Calculated properties

When As₂HfRh₂Zr (R3m) (on the lattice of HfZrRh2Sb2) is calculated with DFT-HSE06, the calculated minimum direct band gap is 0.671 eV.